Compound & System & Method & Remark & Result \\
\hline
gas-phase reaction Te(OiPr)2 → Te(OiPr) + OiPr & - & a collision-limit estimate on ωB97M-V//PBE0-D3(BJ) & not checked against measurements & log10(k∞,max/s⁻¹) at 200 °C -6.1; log10(k∞,max/s⁻¹) at 300 °C -1.5; log10(k∞,max/s⁻¹) at 400 °C 1.8 \\
gas-phase reaction MoO2(OH)2 → MoO2(OH) + OH & - & a collision-limit estimate on ωB97M(2)//PBE0-D3(BJ) & not checked against measurements & log10(k∞,max/s⁻¹) at 200 °C -31.1; log10(k∞,max/s⁻¹) at 300 °C -22.5; log10(k∞,max/s⁻¹) at 400 °C -16.4 \\
gas-phase reaction Zr(NMe2)3(hfac) → Zr(NMe2)3 + hfac & hfac: hexafluoroacetylacetonato & a collision-limit estimate on r2SCAN-D4//PBE0-D3(BJ) & not checked against measurements & log10(k∞,max/s⁻¹) at 200 °C -36.5; log10(k∞,max/s⁻¹) at 300 °C -26.4; log10(k∞,max/s⁻¹) at 400 °C -19.4 \\
the gas-phase reaction MoF5(hmds) → MoF5 + hmds & hmds: bis(trimethylsilyl)amido & a collision-limit estimate on CCSD(T)//PBE0-D3(BJ) & not checked against measurements & log10(k∞,max/s⁻¹) at 200 °C -6.8; log10(k∞,max/s⁻¹) at 300 °C -1.8; log10(k∞,max/s⁻¹) at 400 °C 1.7 \\
the gas-phase reaction Ru(C4H6)(CO)3 → Ru(C4H6)(CO)2 + CO & C4H6: butadiene & a collision-limit estimate on PBE0-D3(BJ) & not checked against measurements & log10(k∞,max/s⁻¹) at 200 °C -1.2; log10(k∞,max/s⁻¹) at 300 °C 2.2; log10(k∞,max/s⁻¹) at 400 °C 4.6 \\
gas-phase reaction [Al(SiMe3)3]2 → 2 Al(SiMe3)3 & - & a collision-limit estimate on r2SCAN-D4//PBE0-D3(BJ) & not checked against measurements & log10(k∞,max/s⁻¹) at 200 °C 9.7; log10(k∞,max/s⁻¹) at 300 °C 12.2 \\
gas-phase reaction NiMe2(tmeda) → NiMe2 + tmeda & tmeda: tetramethylethylenediamine & a collision-limit estimate on ωB97M(2)//PBE0-D3(BJ) & not checked against measurements; far from the other functionals; a ground state's spin is unsure & log10(k∞,max/s⁻¹) at 200 °C -10.0; log10(k∞,max/s⁻¹) at 300 °C -4.6; log10(k∞,max/s⁻¹) at 400 °C -0.9 \\
gas-phase reaction Pd(Me-amd)2 → Pd(Me-amd) + Me-amd & Me-amd: N,N'-dimethylacetamidinato & a collision-limit estimate on ωB97M(2)//PBE0-D3(BJ) & not checked against measurements & log10(k∞,max/s⁻¹) at 200 °C -17.8; log10(k∞,max/s⁻¹) at 300 °C -10.9; log10(k∞,max/s⁻¹) at 400 °C -6.0 \\
gas-phase reaction YEtCl2 → YCl2 + Et & - & a collision-limit estimate on r2SCAN-D4//PBE0-D3(BJ) & not checked against measurements & log10(k∞,max/s⁻¹) at 200 °C -9.3; log10(k∞,max/s⁻¹) at 300 °C -4.3; log10(k∞,max/s⁻¹) at 400 °C -0.8 \\
gas-phase reaction BiH2(OSiMe3) → BiH2 + OSiMe3 & - & a collision-limit estimate on ωB97M-V//PBE0-D3(BJ) & not checked against measurements & log10(k∞,max/s⁻¹) at 200 °C -13.9; log10(k∞,max/s⁻¹) at 300 °C -8.2; log10(k∞,max/s⁻¹) at 400 °C -4.3 \\
gas-phase reaction [ZnCl(OtBu)]2 → 2 ZnCl(OtBu) & - & a collision-limit estimate on PBE0-D3(BJ) & not checked against measurements & log10(k∞,max/s⁻¹) at 200 °C -2.1; log10(k∞,max/s⁻¹) at 300 °C 1.7; log10(k∞,max/s⁻¹) at 400 °C 4.3 \\
gas-phase reaction Hf(NHiPr)(NMe2)3 → Hf(NMe2)3 + NHiPr & - & a collision-limit estimate on PBE0-D3(BJ) & not checked against measurements & log10(k∞,max/s⁻¹) at 200 °C -24.5; log10(k∞,max/s⁻¹) at 300 °C -16.7; log10(k∞,max/s⁻¹) at 400 °C -11.2 \\
the gas-phase reaction BF2(OH) → BF(OH) + F & - & a collision-limit estimate on CCSD(T)//PBE0-D3(BJ) & not checked against measurements & log10(k∞,max/s⁻¹) at 200 °C -60.3; log10(k∞,max/s⁻¹) at 300 °C -46.8; log10(k∞,max/s⁻¹) at 400 °C -37.2 \\
gas-phase reaction ZrHCl3 → ZrHCl2 + Cl & - & a collision-limit estimate on PBE0-D3(BJ) & not checked against measurements & log10(k∞,max/s⁻¹) at 200 °C -37.0; log10(k∞,max/s⁻¹) at 300 °C -27.6; log10(k∞,max/s⁻¹) at 400 °C -20.9 \\
gas-phase reaction Si(iPr)(NMe2)3 → Si(NMe2)3 + iPr & - & a collision-limit estimate on ωB97M(2)//PBE0-D3(BJ) & not checked against measurements & log10(k∞,max/s⁻¹) at 200 °C -18.3; log10(k∞,max/s⁻¹) at 300 °C -11.4; log10(k∞,max/s⁻¹) at 400 °C -6.6 \\
gas-phase reaction TiCl3(NMe2) → TiCl3 + NMe2 & - & a collision-limit estimate on CCSD(T)//PBE0-D3(BJ) & not checked against measurements & log10(k∞,max/s⁻¹) at 200 °C -16.3; log10(k∞,max/s⁻¹) at 300 °C -10.1; log10(k∞,max/s⁻¹) at 400 °C -5.8 \\
gas-phase reaction PbF3 → PbF2 + F & - & a collision-limit estimate on PBE0-D3(BJ) & not checked against measurements & log10(k∞,max/s⁻¹) at 200 °C 0.2; log10(k∞,max/s⁻¹) at 300 °C 3.0; log10(k∞,max/s⁻¹) at 400 °C 5.0 \\
gas-phase reaction Ir(allyl)(cod) → Ir(cod) + allyl & cod: 1,5-cyclooctadiene & a collision-limit estimate on PBE0-D3(BJ) & not checked against measurements & log10(k∞,max/s⁻¹) at 200 °C -21.0; log10(k∞,max/s⁻¹) at 300 °C -13.8; log10(k∞,max/s⁻¹) at 400 °C -8.8 \\
gas-phase reaction Mo(CO)5(PH3) → Mo(CO)4(PH3) + CO & - & a collision-limit estimate on r2SCAN-D4//PBE0-D3(BJ) & not checked against measurements & log10(k∞,max/s⁻¹) at 200 °C -1.9; log10(k∞,max/s⁻¹) at 300 °C 1.4; log10(k∞,max/s⁻¹) at 400 °C 3.8 \\
gas-phase reaction SnF4(thf) → SnF4 + THF & thf: tetrahydrofuran & a collision-limit estimate on ωB97M(2)//PBE0-D3(BJ) & not checked against measurements & log10(k∞,max/s⁻¹) at 200 °C 6.7; log10(k∞,max/s⁻¹) at 300 °C 8.7; log10(k∞,max/s⁻¹) at 400 °C 10.0 \\
gas-phase reaction VCl3(OSiMe3) → VCl3 + OSiMe3 & - & a collision-limit estimate on CCSD(T)//PBE0-D3(BJ) & not checked against measurements; the program warned about an electronic state & log10(k∞,max/s⁻¹) at 200 °C -27.4; log10(k∞,max/s⁻¹) at 300 °C -19.2; log10(k∞,max/s⁻¹) at 400 °C -13.5 \\
gas-phase reaction OsO → Os + O & - & a collision-limit estimate on ωB97M-V//PBE0-D3(BJ) & not checked against measurements; unsure, as CCSD(T) disagrees; spin-orbit coupling is treated only roughly; a ground state's spin is unsure & log10(k∞,max/s⁻¹) at 200 °C -35.5; log10(k∞,max/s⁻¹) at 300 °C -26.5; log10(k∞,max/s⁻¹) at 400 °C -20.2 \\
gas-phase reaction HfBr2 → HfBr + Br & - & a collision-limit estimate on ωB97M(2)//PBE0-D3(BJ) & not checked against measurements; spin-orbit coupling is treated only roughly & log10(k∞,max/s⁻¹) at 200 °C -34.4; log10(k∞,max/s⁻¹) at 300 °C -25.6; log10(k∞,max/s⁻¹) at 400 °C -19.3 \\
gas-phase reaction Pb(NEt2)2 → Pb(NEt2) + NEt2 & - & a collision-limit estimate on ωB97M-V//PBE0-D3(BJ) & not checked against measurements & log10(k∞,max/s⁻¹) at 200 °C 0.3; log10(k∞,max/s⁻¹) at 300 °C 3.8; log10(k∞,max/s⁻¹) at 400 °C 6.2 \\
gas-phase reaction BiCl2(OH) → BiCl2 + OH & - & a collision-limit estimate on ωB97M-V//PBE0-D3(BJ) & not checked against measurements & log10(k∞,max/s⁻¹) at 200 °C -15.5; log10(k∞,max/s⁻¹) at 300 °C -9.8; log10(k∞,max/s⁻¹) at 400 °C -5.8 \\
gas-phase reaction In(SiH3)Cl2 → InCl2 + SiH3 & - & a collision-limit estimate on r2SCAN-D4//PBE0-D3(BJ) & not checked against measurements & log10(k∞,max/s⁻¹) at 200 °C -7.8; log10(k∞,max/s⁻¹) at 300 °C -3.2; log10(k∞,max/s⁻¹) at 400 °C 0.0 \\
the gas-phase reaction NHBr2 → NBr2 + H & - & a collision-limit estimate on PBE0-D3(BJ) & not checked against measurements & log10(k∞,max/s⁻¹) at 200 °C -19.9; log10(k∞,max/s⁻¹) at 300 °C -13.5; log10(k∞,max/s⁻¹) at 400 °C -9.0 \\
gas-phase reaction BCl2I → BCl2 + I & - & a collision-limit estimate on ωB97M(2)//PBE0-D3(BJ) & not checked against measurements & log10(k∞,max/s⁻¹) at 200 °C -20.3; log10(k∞,max/s⁻¹) at 300 °C -13.9; log10(k∞,max/s⁻¹) at 400 °C -9.4 \\
gas-phase reaction AlMeCl2(PMe3) → AlMeCl2 + PMe3 & - & a collision-limit estimate on ωB97M(2)//PBE0-D3(BJ) & not checked against measurements & log10(k∞,max/s⁻¹) at 200 °C 4.7; log10(k∞,max/s⁻¹) at 300 °C 7.1; log10(k∞,max/s⁻¹) at 400 °C 8.7 \\
gas-phase reaction GeH3(NiPr2) → GeH3 + NiPr2 & - & a collision-limit estimate on PBE0-D3(BJ) & not checked against measurements & log10(k∞,max/s⁻¹) at 200 °C -11.2; log10(k∞,max/s⁻¹) at 300 °C -5.9; log10(k∞,max/s⁻¹) at 400 °C -2.3 \\
gas-phase reaction MgClI → MgCl + I & - & a collision-limit estimate on r2SCAN-D4//PBE0-D3(BJ) & not checked against measurements & log10(k∞,max/s⁻¹) at 200 °C -19.3; log10(k∞,max/s⁻¹) at 300 °C -13.1; log10(k∞,max/s⁻¹) at 400 °C -8.8 \\
the gas-phase reaction Ni(MeCp)(allyl) → Ni(MeCp) + allyl & - & a collision-limit estimate on r2SCAN-D4//PBE0-D3(BJ) & not checked against measurements & log10(k∞,max/s⁻¹) at 200 °C -18.7; log10(k∞,max/s⁻¹) at 300 °C -11.9; log10(k∞,max/s⁻¹) at 400 °C -7.2 \\